[PET-MAD-S 1.6 (machine-learned potential)] Si2CGe (space group P3m1), neutral C monovacancy, under +2% of biaxial strain in the (0001) plane (on the ordered crystal's own axes), 36-atom cell, from the pure elements: E_f = -0.07 eV
[DFT (PBEsol)] CsCl-type CsBr (space group Pm-3m), Se substituting for Br, 1 in 16: cell parameter a = 4.249 Å, doped-site bond distance d_avg, averaged over the 8 nearest neighbours = 3.689 Å, volumetric strain based on volume per atom = 0.148 %